DFT results

We ran r2SCAN+rVV10 on a (101) slab of Ba4In2Te2S5 (space group P4/mbm) (terminated by half a layer of S over S and BaInS) and found that its energy of occupied surface states above the valence band maximum is 0.61 eV and its mean in-plane tensile surface stress is 0.3 N/m.
When the (001) surface of CsBa2Cr2F11 (space group I4/mmm) (ending in half a plane of CsF over Cr) is calculated with r2SCAN+U, the energy of occupied surface states above the valence band maximum is 0.76 eV, the energy of the lowest unoccupied surface state below the CBM is 1.50 eV and the mean in-plane tensile surface stress is -0.2 N/m.
We ran r2SCAN+U on a (010) slab of MnPO4 (space group Pnma) (terminated by O over MnPO2) and found that its energy of occupied surface states above the valence band maximum is 0.18 eV and its mean in-plane tensile surface stress is 0.2 N/m.
When a (1-12) slab of BaSrLaBiO6 (space group P-1) (terminated by 2 O over O) is calculated with r²SCAN, the energy of occupied surface states above the valence band maximum is 0.45 eV, the energy of the lowest unoccupied surface state below the CBM is 0.33 eV and the mean in-plane tensile surface stress is 0.5 N/m.
We ran r²SCAN on a (201) slab of Zn2HfO4 (space group C2/m) (terminated by half a layer of O over half a layer of Hf, half a layer of O and Zn) and found that its energy of occupied surface states above the valence band maximum is 0.99 eV, its energy of the lowest unoccupied surface state below the CBM is 0.36 eV and its mean in-plane tensile surface stress is 0.5 N/m.
We ran r²SCAN on a (010) slab of Ti3Sn7O20 (space group Cmmm) (terminated by 5 O over Ti3Sn7O10) and found that its energy of occupied surface states above the valence band maximum is 0.42 eV, its energy of the lowest unoccupied surface state below the CBM is 0.27 eV and its mean in-plane tensile surface stress is 0.8 N/m.
When a (011) slab of CsErSiS4 (space group P2_12_12_1) (terminated by S (out of 3 S) over half a layer of Er, S, Si, 2 S (out of 3 S) and Cs) is calculated with r2SCAN+rVV10 (remark: 4f levels left out), the energy of occupied surface states above the valence band maximum is 0.30 eV and the mean in-plane tensile surface stress is 0.2 N/m.
When a (001) slab of Fe4O(PO4)2 (space group P2_1/c) (terminated by O over half a layer of Fe2O6 and FeP) is calculated with r2SCAN+U, the energy of occupied surface states above the valence band maximum is 0.10 eV and the mean in-plane tensile surface stress is 1.1 N/m.
When a (10-1) slab of Lu6Ge4O17 (space group P2/c) (terminated by O (out of LuO3) over O, Ge, Lu, 2 O, LuO2 (out of LuO3) and LuO) is calculated with r²SCAN, the energy of occupied surface states above the valence band maximum is 0.38 eV and the mean in-plane tensile surface stress is 1.1 N/m.
We ran r²SCAN on a (10-11) slab of ZnSiO3 ilmenite (terminated by O over Si) and found that its energy of occupied surface states above the valence band maximum is 0.20 eV, its energy of the lowest unoccupied surface state below the CBM is 0.50 eV and its mean in-plane tensile surface stress is 1.2 N/m.
When a (01-12) slab of SrAl2O(BO3)2 (space group R-3c) (terminated by half a layer of O over half a layer of Sr, half a layer of O and B) is calculated with r²SCAN, the energy of occupied surface states above the valence band maximum is 2.39 eV, the energy of the lowest unoccupied surface state below the CBM is 0.31 eV and the mean in-plane tensile surface stress is 1.1 N/m.
When the (101) surface of Ga2GeO5 (space group Pnnm) (ending in O over O and GaGe) is calculated with r²SCAN, the energy of occupied surface states above the valence band maximum is 0.17 eV and the mean in-plane tensile surface stress is 0.8 N/m.
When a (11-1) slab of Sr2(O2)F2 (space group C2/m) (terminated by F over O) is calculated with r²SCAN, the energy of occupied surface states above the valence band maximum is 0.18 eV and the mean in-plane tensile surface stress is 1.2 N/m.
When a (10-11) slab of Ca2MgO3 (space group P-3m1) (terminated by half a layer of O over Ca, O and Mg) is calculated with r²SCAN, the energy of occupied surface states above the valence band maximum is 0.23 eV, the energy of the lowest unoccupied surface state below the CBM is 1.30 eV and the mean in-plane tensile surface stress is 1.0 N/m.
When a (110) slab of C-type Lu2Si2O7 (terminated by 2 O over Lu) is calculated with r²SCAN, the energy of occupied surface states above the valence band maximum is 0.52 eV, the energy of the lowest unoccupied surface state below the CBM is 0.11 eV and the mean in-plane tensile surface stress is 1.9 N/m.
When a (101) slab of Cs3CoBr5 (space group I4/mcm) (terminated by half a layer of Br over Br and Cs) is calculated with r2SCAN+U+rVV10, the energy of occupied surface states above the valence band maximum is 0.83 eV, the energy of the lowest unoccupied surface state below the CBM is 0.11 eV and the mean in-plane tensile surface stress is 0.1 N/m.